Simulation summary

LaFAt2 in R3m, sheet, 2 layers; r²SCAN+D3(BJ) (remark: doubtful: the result may have an error that comes from the set-up or the analysis); EA 3.52 eV
Cs5HF4 in I4/m, (110) surface, 6.7 Å film; optPBE-vdW; EA 1.47 eV
SrCuP in P-6m2, (11-20) surface, 6.1 Å film; r²SCAN+SOC; EA 3.02 eV
Mg2CdZn2Se5 in R3m, rhombohedral, (11-20) surface, film thickness 4.1 Å; HSE06; EA 3.15 eV